Calculated properties

formula & case & method & remark & binding energy with respect to a gas-phase SH radical, positive when bound, with charge q = 0 before and after [eV] & binding energy (positive if bound) relative to a free SH radical (Fermi level at the VBM of Si) [eV] & binding energy (positive if bound) relative to a free SH radical (Fermi level at mid-gap of Si) [eV] & binding energy (positive if bound) relative to a free SH radical (Fermi level at the CBM of Si) [eV] \\
\hline
SiO$_{2}$/Si(001) (model 3) & Si dangling bond (backed by three Si, a centre of the Pb family) with added SH near the interface, 0.9 Å into the Si from interface 1 & hybrid DFT (HSE06) & one site in one model; the site was built around H, so may be tight; a lower structure may be missing; not checked against measurements & 2.88 & 2.88 & 2.88 & 2.60 \\